Simulation summary

r2SCAN on r2SCAN+rVV10 geometries gives a free-standing (001) film of 6 cation layers cut from polar orthorhombic (Pca21) ZrO2 (polar axis c, with 1 × (O added as a peroxide) on each face per 27 Å² cell, faces named by its polarization as cut) (remark: not checked against measurements; the film left that phase as it relaxed, and what it became depends on the search; rough, as the bare film leaves this phase) an oxygen adsorption energy E_ads per adatom in the peroxo configuration, with respect to the clean film and O2 (exothermic if negative) of 0.121 eV. LDA on r2SCAN+rVV10 geometries predicts that an unsupported 6-cation-layer (001) slab cleaved from ferroelectric o-Hf0.5Zr0.5O2 (Pca21) (P ∥ c, alternating Hf/Zr planes, 1×2 cell, 1 adsorbed F⁻ (+ face) and 1 O → F (− face) per 53 Å²) (remark: not checked against measurements; includes the effect of the field from its faces' net charge; rough, as the bare film leaves this phase) has an energy change relative to the clean slab per surface charge pair added, with HF uptake and H2O release (negative if favourable) of -1.053 eV. PBEsol on r2SCAN+rVV10 geometries gives a free-standing (100) film of 6 cation layers cut from antipolar orthorhombic (Pbca) HfO2 (indexed on a 10.0 × 5.2 × 5.0 Å cell, with 1 × (O replaced by 2 Cl) on each face per 26 Å² cell) (remark: not checked against measurements; the bare film is only metastable) a reaction energy ΔE_r of the pristine film with HCl, releasing H2O, per O replaced by 2 Cl (negative if favourable) of -1.348 eV.